When the (0001) surface of Co7Ni [P-6m2] (slab: large) is calculated with r²SCAN, the E_ads of H₂O (r2SCAN) is -0.44 eV, the E_ads of NH₃ (r2SCAN) is -0.84 eV and the r2SCAN adsorption energy difference (H₂O minus NH₃) is 0.40 eV.